DFT results

Within transition-state theory on ωB97M-V//PBE0-D3(BJ), the gas-phase reaction InH2(NHtBu) → InH + tBuNH2 (remark: not checked against measurements) is found to have a log10 of the high-pressure rate constant in s⁻¹ (200 °C) of -9.8, a log10 of the high-pressure rate constant in s⁻¹ (300 °C) of -5.8 and a log10 of the high-pressure rate constant in s⁻¹ (400 °C) of -2.9. Within transition-state theory on CCSD(T)//PBE0-D3(BJ), the gas-phase reaction Zr(nBu)(NMe2)3 → ZrH(NMe2)3 + C4H8 (C4H8: 1-butene) (remark: not checked against measurements) is found to have a log10 of the high-pressure rate constant in s⁻¹ (200 °C) of -1.6, a log10 of the high-pressure rate constant in s⁻¹ (300 °C) of 0.9 and a log10 of the high-pressure rate constant in s⁻¹ (400 °C) of 2.7. Within transition-state theory on r²SCAN-D4//PBE0-D3(BJ), the gas-phase reaction AlCl2(OiPr) → AlHCl2 + Me2CO (remark: not checked against measurements; the saddle lies below the separated products) is found to have a log10 of the high-pressure rate constant in s⁻¹ (200 °C) of -0.5, a log10 of the high-pressure rate constant in s⁻¹ (300 °C) of 3.0 and a log10 of the high-pressure rate constant in s⁻¹ (400 °C) of 5.0. the gas-phase reaction TiH(OiPr)3 → Ti(OiPr)2 + iPrOH was studied in transition-state theory on ωB97M-V//PBE0-D3(BJ) (remark: not checked against measurements; the saddle lies below the separated products; unsure, as CCSD(T) disagrees; the program warned about an electronic state; the products need a change of spin), where its log10 of the high-pressure rate constant in s⁻¹ (200 °C) equals -12.5, its log10 of the high-pressure rate constant in s⁻¹ (300 °C) equals -8.0 and its log10 of the high-pressure rate constant in s⁻¹ (400 °C) equals -4.8. Within transition-state theory on r²SCAN-D4//PBE0-D3(BJ), the gas-phase reaction SnH3Cl → SnH2 + HCl (remark: not checked against measurements) is found to have a log10 of the high-pressure rate constant in s⁻¹ (200 °C) of -6.1, a log10 of the high-pressure rate constant in s⁻¹ (300 °C) of -2.6 and a log10 of the high-pressure rate constant in s⁻¹ (400 °C) of -0.1. Within transition-state theory on ωB97M-V//PBE0-D3(BJ), the gas-phase reaction TaCl4(OiPr) → TaCl4(OH) + propene (remark: not checked against measurements) is found to have a log10 of the high-pressure rate constant in s⁻¹ (200 °C) of -3.0, a log10 of the high-pressure rate constant in s⁻¹ (300 °C) of 0.0 and a log10 of the high-pressure rate constant in s⁻¹ (400 °C) of 2.1. the gas-phase reaction SiH3(hmds) → SiH2 + SiMe3(NHSiMe3) (hmds: bis(trimethylsilyl)amido) was studied in transition-state theory on ωB97M(2)//PBE0-D3(BJ) (remark: not checked against measurements), where its log10 of the high-pressure rate constant in s⁻¹ (200 °C) equals -19.7, its log10 of the high-pressure rate constant in s⁻¹ (300 °C) equals -13.9 and its log10 of the high-pressure rate constant in s⁻¹ (400 °C) equals -9.8. the gas-phase reaction Ge2H6 → GeH(GeH3) + H2 was studied in transition-state theory on ωB97M(2)//PBE0-D3(BJ) (remark: not checked against measurements), where its log10 of the high-pressure rate constant in s⁻¹ (200 °C) equals -7.7, its log10 of the high-pressure rate constant in s⁻¹ (300 °C) equals -3.8 and its log10 of the high-pressure rate constant in s⁻¹ (400 °C) equals -1.0. the gas-phase reaction Zr(OMe)3(OiPr) → ZrH(OMe)3 + Me2CO was studied in transition-state theory on ωB97M-V (remark: not checked against measurements; the saddle lies below the separated products), where its log10 of the high-pressure rate constant in s⁻¹ (200 °C) equals -7.4, its log10 of the high-pressure rate constant in s⁻¹ (300 °C) equals -3.8 and its log10 of the high-pressure rate constant in s⁻¹ (400 °C) equals -1.3. Within transition-state theory on CCSD(T)//ωB97M-V, the gas-phase reaction BH2(vinyl) → BH3 + C2H2 (remark: not checked against measurements; the saddle lies below the separated products) is found to have a log10 of the high-pressure rate constant in s⁻¹ (200 °C) of -6.9, a log10 of the high-pressure rate constant in s⁻¹ (300 °C) of -3.4 and a log10 of the high-pressure rate constant in s⁻¹ (400 °C) of -0.9. the gas-phase reaction InCl2(O2CH) → InHCl2 + CO2 was studied in transition-state theory on ωB97M(2)//PBE0-D3(BJ) (remark: not checked against measurements), where its log10 of the high-pressure rate constant in s⁻¹ (200 °C) equals -4.7, its log10 of the high-pressure rate constant in s⁻¹ (300 °C) equals -1.5 and its log10 of the high-pressure rate constant in s⁻¹ (400 °C) equals 0.8. the gas-phase reaction V(NtBu)(OiPr)3 → V(NtBu)H(OiPr)2 + Me2CO was studied in transition-state theory on PBE0-D3(BJ) (remark: not checked against measurements), where its log10 of the high-pressure rate constant in s⁻¹ (200 °C) equals -7.0, its log10 of the high-pressure rate constant in s⁻¹ (300 °C) equals -3.3 and its log10 of the high-pressure rate constant in s⁻¹ (400 °C) equals -0.7. Within transition-state theory on ωB97M(2)//PBE0-D3(BJ), the gas-phase reaction GaMe2(tBu) → GaHMe2 + Me2C=CH2 (remark: not checked against measurements) is found to have a log10 of the high-pressure rate constant in s⁻¹ (200 °C) of -5.1, a log10 of the high-pressure rate constant in s⁻¹ (300 °C) of -2.1 and a log10 of the high-pressure rate constant in s⁻¹ (400 °C) of 0.1. the gas-phase reaction MoHF4 → MoF3 + HF was studied in transition-state theory on ωB97M-V//PBE0-D3(BJ) (remark: not checked against measurements; the products need a change of spin), where its log10 of the high-pressure rate constant in s⁻¹ (200 °C) equals -2.9, its log10 of the high-pressure rate constant in s⁻¹ (300 °C) equals 0.0 and its log10 of the high-pressure rate constant in s⁻¹ (400 °C) equals 2.1. Within transition-state theory on CCSD(T)//PBE0-D3(BJ), the gas-phase reaction BiH2(NHMe) → BiH + MeNH2 (remark: not checked against measurements; the products need a change of spin) is found to have a log10 of the high-pressure rate constant in s⁻¹ (200 °C) of -2.7, a log10 of the high-pressure rate constant in s⁻¹ (300 °C) of 0.1 and a log10 of the high-pressure rate constant in s⁻¹ (400 °C) of 2.0. the gas-phase reaction InCl2(OEt) → InCl2(OH) + C2H4 was studied in transition-state theory on CCSD(T)//PBE0-D3(BJ) (remark: not checked against measurements), where its log10 of the high-pressure rate constant in s⁻¹ (200 °C) equals -14.5, its log10 of the high-pressure rate constant in s⁻¹ (300 °C) equals -9.5 and its log10 of the high-pressure rate constant in s⁻¹ (400 °C) equals -6.1.